Computed values

## Ba₆Bi₃O₂ (space group I4/mmm, tetragonal)
r2SCAN+rVV10 results
calculated E_g^SOC: 0.00 eV

## CuAl₀.₇₅Ga₀.₂₅Se₂ (space group I4̄2d, tetragonal), random alloy
HSE results
calculated E_g^SOC: 1.96 eV
calculated band gap bowing parameter: 0.35 eV

## Ba₂RhIr (space group R3m, rhombohedral)
r2SCAN+rVV10 results
calculated E_g^SOC: 0.00 eV

## Ti₇TaC₈ (space group Fm3̄m, cubic)
r²SCAN results
calculated E_g^SOC: 0.00 eV

## BaIr (space group R-3m)
r2SCAN+rVV10 results
calculated E_g^SOC: 0.00 eV

## GeSe0.5S1.5 (space group Fdd2), random alloy
HSE results
calculated E_g^SOC: 3.03 eV

## MoS₁.₂₆₇Te₀.₇₃₃ (space group P6₃/mmc, hexagonal), random alloy
HSE results
calculated E_g^SOC: 1.36 eV
calculated direct gap E_g^dir: 1.79 eV
calculated band gap bowing parameter: 0.11 eV

## As₂S₁.₅Se₁.₅ (space group P2₁/c, monoclinic), random alloy
HSE results
calculated E_g^SOC: 2.27 eV
calculated direct gap E_g^dir: 2.61 eV
calculated band gap bowing parameter: 0.36 eV
expt.: undoped As2S1.5Se1.5 (amorphous): optical gap = 2.0 eV